atomic O adsorbed on α-cristobalite SiO2(101) with 2.4 OSiMe3 and 2.4 OH per nm², coverage 0.61 per nm²; r2SCAN+rVV10 (remark: not checked against measurements; distant slab atoms move, so it may depend on the cell's size; one of several forms of this termination; at best metastable, as a reacted form is lower in r2SCAN+rVV10; a bond of the surface opens); energy of adsorption, negative when adsorption is favorable -1.49 eV; binding energy relative to ½ O2 (negative = more stable than ½ O2) 1.34 eV
CH3CH(CH3)CH2CH(CH3)CH3 adsorbed on Ru(10-11); optB88-vdW//rev-vdW-DF2 (remark: the same calculation in rev-vdW-DF2 missed its lab check); Ead (negative = bound) -0.90 eV; E_form using CH4 gas and H2 gas as references 2.85 eV
CF2/α-Al2O3(0001) adsorption system, bare surface, coverage 0.73 per nm², intact; r2SCAN+rVV10 (remark: not checked against measurements; at best metastable, as a reacted form is lower in r2SCAN+rVV10); energy of adsorption, negative when adsorption is favorable -1.40 eV
aniline adsorbed on bare monoclinic HfO2(001), coverage 0.95 per nm², intact; r2SCAN+rVV10 (remark: the surface is metastable, as it has a lower form); energy of adsorption, negative when adsorption is favorable -1.66 eV
SiBr4 on the 2×1 reconstructed Si(100) surface terminated by one Cl per dimer atom, coverage 0.85 per nm², intact; rev-vdW-DF2//r2SCAN+rVV10 (remark: not checked against measurements); energy of adsorption, negative when adsorption is favorable -0.30 eV
CH3CH2I on Mo(110); RPBE//rev-vdW-DF2 (remark: the same calculation in rev-vdW-DF2 missed its lab check); Ead (negative = bound) -0.56 eV; ΔEf (vs. CH4(g), HI(g), H2(g)) 0.91 eV
CO2 adsorbed on Ir(111); rev-vdW-DF2 (remark: this method missed its lab check); Ead (negative = bound) -0.17 eV; ΔEf (vs. H2O(g), CH4(g), H2(g)) 1.81 eV